| formula | space group | case | functional | remark | formation energy E$_{f}$ [eV] |
|---|---|---|---|---|---|
| triclinic ordered Sn$_{0.3125}$Ge$_{0.3125}$Si$_{0.375}$ | No. 1 | V$_{\mathrm{Sn}}^{0}$ defect (site 3 of 5), 32-atom cell, from the pure elements | GGA-PBEsol | doubtful | 1.24 |
| trigonal TlMnVBr$_{6}$ | No. 149 | Vac$_{\mathrm{Br}}^{0}$ defect, 27-atom cell, from the pure elements | r²SCAN | doubtful: the run may have ended in a false, metastable or unconverged electronic or spin state | 1.26 |